* Mg₂AsCl (R3m, rhombohedral): PBEsol unit-cell parameter a 4.366 Å, unit-cell parameter c 18.86 Å, theoretical density 2.544 g/cm3, average nearest-neighbor distance 2.531 Å, shortest interatomic contact 2.467 Å
* CaPbF₄ (R-3m, rhombohedral), under -1% of biaxial strain in the (0001) plane ({111} on the underlying cubic axes): PBEsol unit-cell parameter a 3.971 Å, unit-cell parameter c 19.85 Å
* MnVO₄ (Cmmm, orthorhombic): PBEsol unit-cell parameter a 6.310 Å, unit cell dimension b 6.374 Å, unit-cell parameter c 2.821 Å, theoretical density 4.972 g/cm3, average nearest-neighbor distance 1.891 Å, shortest interatomic contact 1.885 Å
* YScInN3 (Imm2): r2SCAN unit-cell parameter a 3.327 Å, unit cell dimension b 4.727 Å, unit-cell parameter c 9.892 Å, theoretical density 6.205 g/cm3, average nearest-neighbor distance 2.303 Å, shortest interatomic contact 2.275 Å
* VOBr, sheet: PBEsol unit-cell parameter a 3.363 Å, unit cell dimension b 3.835 Å, geometric thickness (center to center of the outermost atoms) 5.237 Å
* HfSTe (P3m1, trigonal), P_{S}, 1 in 9: r2SCAN+D3(BJ) unit-cell parameter a 3.768 Å, unit-cell parameter c 6.403 Å, average distance from the impurity site to the 3 nearest atoms 2.506 Å, change in average atomic volume -0.496 %
* anti-CdI2-type Ti₂O (P-3m1, trigonal), vanadium incorporated on the Ti sublattice, 12.5% V: PBE unit-cell parameter a 2.958 Å, unit-cell parameter c 4.796 Å, average distance from the impurity site to the 3 nearest atoms 2.143 Å, change in average atomic volume -1.770 %
* ordered InGa₀.₅Al₀.₅O₃ (P-6m2, hexagonal), Ge_{Ga}, 1 in 4: PBEsol unit-cell parameter a 3.308 Å, unit-cell parameter c 11.97 Å, average distance from the impurity site to the 5 nearest atoms 1.878 Å, change in average atomic volume 0.798 %